First-principles data

Rh3Te8 (R-3); a calculation of the electrons' pair interaction (RPA screening on LDA's bands, with Morel-Anderson retardation); effective Coulomb repulsion μ* at a phonon energy scale of 25 meV: 0.11
Ti2CN (R-3m, rhombohedral); a calculation of the electrons' pair interaction (RPA screening on LDA's bands, with Morel-Anderson retardation); effective Coulomb repulsion μ* at a phonon energy scale of 25 meV: 0.09
CaRh3C (Pm-3m, cubic); a calculation of the electrons' pair interaction (RPA screening on LDA's bands, with Morel-Anderson retardation); effective Coulomb repulsion μ* at a phonon energy scale of 25 meV: 0.17
TaVB4 (P6/mmm); a calculation of the electrons' pair interaction (RPA screening on LDA's bands, with Morel-Anderson retardation); effective Coulomb repulsion μ* at a phonon energy scale of 25 meV: 0.11
Sc3Co2Ge3 (Cmcm, orthorhombic); a calculation of the electrons' pair interaction (RPA screening on LDA's bands, with Morel-Anderson retardation); effective Coulomb repulsion μ* at a phonon energy scale of 25 meV: 0.12
Ta4CoC2 (Cmcm); a calculation of the electrons' pair interaction (RPA screening on LDA's bands, with Morel-Anderson retardation); effective Coulomb repulsion μ* at a phonon energy scale of 25 meV: 0.12
TmRu2 (P6_3/mmc, hexagonal); a calculation of the electrons' pair interaction (RPA screening on LDA's bands, with Morel-Anderson retardation); effective Coulomb repulsion μ* at a phonon energy scale of 25 meV: 0.13
Y2C electride; a calculation of the electrons' pair interaction (RPA screening on LDA's bands, with Morel-Anderson retardation); effective Coulomb repulsion μ* at a phonon energy scale of 25 meV: 0.19
Hf2CS MAX phase (P63/mmc); a calculation of the electrons' pair interaction (RPA screening on LDA's bands, with Morel-Anderson retardation); effective Coulomb repulsion μ* at a phonon energy scale of 25 meV: 0.05
Zr2V3Ni (P6_3/mmc, hexagonal); a calculation of the electrons' pair interaction (RPA screening on LDA's bands, with Morel-Anderson retardation); effective Coulomb repulsion μ* at a phonon energy scale of 25 meV: 0.10
rock-salt ScS (Fm-3m); a calculation of the electrons' pair interaction (RPA screening on LDA's bands, with Morel-Anderson retardation); effective Coulomb repulsion μ* at a phonon energy scale of 25 meV: 0.10